Computed values

We ran r²SCAN+rVV10 on Pd_5/β-Si3N4(0001) (bare surface) (not reacted with the substrate) (remark: this method missed its lab check; the surface is metastable, as it has a lower form) and found that its energy of the heaped or upright form less the flat-lying form is 1.74 eV. We ran HSE06+D3(BJ)//r²SCAN+rVV10 on a 4-atom Ni cluster on α-cristobalite SiO2(101) with 2.4 OSiMe3 and 2.4 OH per nm² (unreacted with the surface) (remark: the same calculation in r2SCAN+rVV10 missed its lab check; may include a change of the surface itself; an atom lies within the surface; rests on an intact structure that is metastable against reacting with the surface; the flat form isn't level) and found that its energy of the heaped or upright form less the flat-lying form is -0.63 eV. When Sn_4 cluster on the clean GaAs(110) surface (not reacted with the substrate) is calculated with HSE06+D3(BJ)//r²SCAN+rVV10 (remark: the same calculation in r2SCAN+rVV10 missed its lab check; the flat form isn't level), the energy of the heaped or upright form less the flat-lying form is 0.22 eV. When Bi_4 cluster on the clean MgO(100) surface (not reacted with the substrate) is calculated with rev-vdW-DF2 (remark: the same calculation in r2SCAN+rVV10 missed its lab check), the energy of the heaped or upright form less the flat-lying form is -1.54 eV. When Rh_2 on Si(111) terminated with 1 ML CH3, counted as one CH3 per top Si atom (not reacted with the substrate) is calculated with rev-vdW-DF2 (remark: the same calculation in r2SCAN+rVV10 missed its lab check; may include a change of the surface itself; an atom lies within the surface; the lowest form lies wholly beneath the top layer; the two forms lie at unlike depths, so it's no preference of shape), the energy of the heaped or upright form less the flat-lying form is 5.53 eV. When Zn3 cluster on freestanding monolayer MoS2 with one in 16 top S atoms missing (not reacted with the substrate) is calculated with rev-vdW-DF2 (remark: the same calculation in r2SCAN+rVV10 missed its lab check; only one of the forms has an atom in the vacancy; the flat form isn't level), the energy of the heaped or upright form less the flat-lying form is -1.11 eV. We ran RPBE on Ni_5 cluster on the clean RuO2(110) surface (not reacted with the substrate) (remark: the same calculation in r2SCAN+rVV10 missed its lab check; the slab's magnetism may be an artefact) and found that its energy of the heaped or upright form less the flat-lying form is -1.10 eV. We ran PBEsol on Pd_6 cluster on the clean TiC(100) surface (not reacted with the substrate) (remark: the same calculation in r2SCAN+rVV10 missed its lab check) and found that its energy of the heaped or upright form less the flat-lying form is 0.30 eV. We ran PBEsol on Co6 adsorbed on clean wurtzite ZnO(10-10) (not reacted with the substrate) (remark: the same calculation in r2SCAN+rVV10 missed its lab check; a larger cell may hold a lower, longer shape; rests on an intact structure that is metastable against reacting with the surface; the flat form isn't level) and found that its energy of the heaped or upright form less the flat-lying form is -0.05 eV. We ran r²SCAN+rVV10 on a 6-atom Zn cluster on Rh(111) (unreacted with the surface) (remark: this method missed its lab check; a larger cell may hold a lower, longer shape; the program warned about an electronic state; the slab's magnetism may be an artefact) and found that its energy of the heaped or upright form less the flat-lying form is 1.00 eV. When Zn_5 on clean Ge(100)-p(2×2) with buckled dimers (not reacted with the substrate) is calculated with r²SCAN+rVV10 (remark: this method missed its lab check), the energy of the heaped or upright form less the flat-lying form is 1.29 eV. We ran RPBE on Bi5/Ir(111) (not reacted with the substrate) (remark: the same calculation in r2SCAN+rVV10 missed its lab check; a larger cell may hold a lower, longer shape) and found that its energy of the heaped or upright form less the flat-lying form is 2.67 eV. When Zn_4 on θ-TaN(0001) terminated by 1 ML NH at the next N sites (not reacted with the substrate) is calculated with PBEsol (remark: the same calculation in r2SCAN+rVV10 missed its lab check; a larger cell may hold a lower, longer shape; an idealized termination), the energy of the heaped or upright form less the flat-lying form is -0.64 eV. When tantalum cluster (n = 4) on a monolayer MoSe2 support (not reacted with the substrate) is calculated with r²SCAN+rVV10 (remark: this method missed its lab check; rests on an intact structure that is metastable against reacting with the surface; the flat form isn't level), the energy of the heaped or upright form less the flat-lying form is -1.19 eV. We ran r²SCAN+rVV10 on Co_6 on clean rutile TiO2(110) (not reacted with the substrate) (remark: this method missed its lab check; depends on the slab's thickness) and found that its energy of the heaped or upright form less the flat-lying form is 0.04 eV. We ran HSE06+D3(BJ)//r²SCAN+rVV10 on a 6-atom Re nanocluster on a single-layer 1T-PtSe2 nanosheet (not reacted with the substrate) (remark: the same calculation in r2SCAN+rVV10 missed its lab check; rests on an intact structure that is metastable against reacting with the surface) and found that its energy of the heaped or upright form less the flat-lying form is -3.70 eV.